Calculated properties

Ca₆RhAu₅ (space group Immm) / r²SCAN / mean Bader effective charge QB of Ca: 1.37 e / mean Bader effective charge QB of Rh: -1.52 e / mean Bader effective charge QB of Au: -1.34 e